Al4Co5Fe in No. 123 was studied in PET-OMat-S (machine-learned potential) (remark: without LO-TO splitting), where its maximum zone-center phonon frequency (no LO-TO splitting) equals 392 cm⁻¹.
Al4Cu5Ni in No. 156 was studied in DFT-HSE06, where its density of states N(E) averaged over approximately E_F ± 0.4 eV equals 0.338 states/eV per atom.
Within r²SCAN+SOC, a neutral Si vacancy in Ta2VC2Si in I4mm (30-atom cell) is found to have a density of states N(E) averaged over approximately E_F ± 0.4 eV of 0.368 states/eV per atom.
A neutral Al interstitial in RaAlO6I in P312 (27-atom cell) was studied in DFT-PBEsol (remark: doubtful: the cell's symmetry or starting geometry may have kept it from a lower structure), where its calculated largest energy gap near the Fermi level equals 0.779 eV and its calculated energy of the lowest unoccupied state relative to the highest occupied state equals 0.000 eV.